Formula  Case  Functional  Remark  Energy change of the conversion reaction [eV]
bare bixbyite In<sub>2</sub>O<sub>3</sub>(111) surface  reaction In* + ZrCl4(g) → [1 Zr in In's place, with 1 Cl adsorbed]* + InCl3(g) at a top In atom (originally bonded to 5 O), 1.78 nm² surface cell  rev-vdW-DF2//r2SCAN+rVV10  not checked against measurements  -1.92
clean amorphous HfO<sub>2</sub> surface  reaction Hf* + 2 BCl3(g) → [2 B in Hf's place, with 2 Cl adsorbed]* + HfCl4(g) at a top Hf atom (originally bonded to 5 O), 1.19 nm² surface cell  ωB97M-V//r2SCAN+rVV10  not checked against measurements; one patch of a glass that a learned potential made  -4.45
ZnO(10-10) (wurtzite, P6_3mc, bare surface)  reaction Zn* + WCl6(g) → [1 W in Zn's place, with 4 Cl adsorbed]* + ZnCl2(g) at a top Zn atom (originally bonded to 3 O), 1.34 nm² surface cell  ωB97M-V//r2SCAN+rVV10  not checked against measurements; a state may be metastable  -6.70
clean (0001) facet of α-Al<sub>2</sub>O<sub>3</sub>  reaction Al* + TaF5(g) → [1 Ta in Al's place, with 2 F adsorbed]* + AlF3(g) at a top Al atom (originally bonded to 3 O), 1.37 nm² surface cell  rev-vdW-DF2//r2SCAN+rVV10  not checked against measurements  -1.67
clean MgO(100) surface  reaction Mg* + HfCl4(g) → [1 Hf in Mg's place, with 2 Cl adsorbed]* + MgCl2(g) at a top Mg atom (originally bonded to 5 O), 1.41 nm² surface cell  ωB97M-V//r2SCAN+rVV10  not checked against measurements  -1.36